Task: estimate the r²SCAN ΔSCF on r²SCAN+rVV10 geometries result for a C atom (in C10H24MoN3; bonded to 3 H and C; one of 6 alike) of the adsorbed product of the step O-H* + Mo(NtBu)2(NMe2)2 → O-Mo(NtBu)2(NMe2)* + HNMe2 on α-cristobalite SiO₂(101) surface with 4.9 single silanol groups per nm² (surface concentration Γ = 0.61 nm⁻²) (remark: not checked against measurements; the product may have lower forms).
Answer: core-level C 1s binding-energy shift (relative to C bonded to 3 H and C in gaseous Mo(NtBu)2(NMe2)2) 0.07 eV, initial-state part of the C 1s shift (relative to C bonded to 3 H and C in gaseous Mo(NtBu)2(NMe2)2) 0.60 eV and final-state (screening) part of the C 1s shift (relative to C bonded to 3 H and C in gaseous Mo(NtBu)2(NMe2)2) -0.53 eV

Task: estimate the transition-state theory with Eckart tunneling on ωB97M-V//ωB97X-D3(BJ) result for the gas-phase reaction MoOF4 + SiH3NHSiH3 → Mo(N(SiH3)2)(OH)F4 (second reactant: a molecular model of an imide bridge; surface modeled: silicon nitride) (remark: not checked against measurements).
Answer: log10 of the rate constant in cm³ molecule⁻¹ s⁻¹ (100 °C, high-pressure limit) -36.6, log10 of the rate constant in cm³ molecule⁻¹ s⁻¹ (200 °C, high-pressure limit) -32.2, log10 of the rate constant in cm³ molecule⁻¹ s⁻¹ (300 °C, high-pressure limit) -29.2 and log10 of the rate constant in cm³ molecule⁻¹ s⁻¹ (400 °C, high-pressure limit) -27.1